{"formula": "Mo2S2SeTe", "sg": "#12", "xc": "LDA", "theoretical min. direct gap [eV]": 1.286}
{"formula": "K2PdF3Br", "sg": "Amm2", "case": "(010) surface, 14.8 Å film", "xc": "PBEsol", "theoretical min. direct gap [eV]": 0.842}
{"formula": "CdGaSbSe", "sg": "#160", "xc": "HISS+SOC", "theoretical min. direct gap [eV]": 0.977, "directionally averaged hole effective mass (harmonic mean) [m0]": 0.120}
{"formula": "Zr2TiSn2Se10", "sg": "#12", "case": "ultrathin sheet, 2L", "xc": "N12", "theoretical min. direct gap [eV]": 0.340}
{"formula": "NaCdSbS3", "sg": "C2/c", "xc": "LAK", "theoretical min. direct gap [eV]": 2.630}
{"formula": "MgCd2Se3", "sg": "#164", "xc": "HSE06", "theoretical min. direct gap [eV]": 1.683}
{"formula": "GaAl4P4As", "sg": "#8", "case": "(010) facet, 7.8 Å thick layer", "xc": "WC", "theoretical min. direct gap [eV]": 1.470}
{"formula": "MgCd4S5", "sg": "R3m", "xc": "r2SCAN", "theoretical min. direct gap [eV]": 1.791}
{"formula": "CaLaAgTe3", "sg": "#11", "case": "(010) facet, 6.5 Å thick layer", "xc": "PBEsol", "theoretical min. direct gap [eV]": 0.734}
{"formula": "Ba2SiO2S2", "sg": "#11", "xc": "HSE12s", "theoretical min. direct gap [eV]": 4.492}
{"formula": "Li2BaSrSb2", "sg": "#164", "case": "(11-20) facet, 7.2 Å thick layer", "xc": "HISS", "theoretical min. direct gap [eV]": 1.429}
{"formula": "Y2LuScO6", "sg": "#187", "xc": "HSE06", "theoretical min. direct gap [eV]": 4.946}